trigonal CGeSi2 in P3m1, no. 156
functional: GGA-PBE
formation energy: 0.4 eV per atom

CdI2-type HfSe2, isolated sheet, 1 layer
functional: r2SCAN+D3(BJ)
formation energy: -1.5 eV per atom

monoclinic CGe3Si3Sn in Cm, no. 8
functional: GGA-PBE
remark: doubtful: it includes the strain energy of another functional's geometry
formation energy: 0.2 eV per atom

hexagonal Cu4Pb2Zr3 in P-62m, no. 189
functional: SevenNet-l3i5 (machine-learned potential)
formation energy: -0.1 eV per atom

ZrSnHf2Si4O16 in Immm
functional: r²SCAN
formation energy: -2.9 eV per atom

Ga4AlSb2As3 in Cm
functional: MACE-MPA-0 (machine-learned potential)
formation energy: -0.3 eV per atom

tetragonal Cs2HgI6Pd in I4/mmm, no. 139
functional: GGA-PBE
formation energy: -0.9 eV per atom

monoclinic Ir5NiPd2Si8 in Cm, no. 8
functional: GGA-PBEsol
formation energy: -0.7 eV per atom

tetragonal N3Sc2Y in P4/mmm, no. 123
functional: LDA
formation energy: -2.2 eV per atom

sulvanite Cu3VS4 in P-43m
functional: BLYP
formation energy: -0.7 eV per atom

monoclinic ordered Cs0.5K1.5PbO3 in Pm, no. 6
functional: SevenNet-0 (machine-learned potential)
formation energy: -1.3 eV per atom

cubic AsCa6N2Sb in Fm-3m, no. 225
functional: PET-OMat-S+D3(BJ) (machine-learned potential)
formation energy: -1.2 eV per atom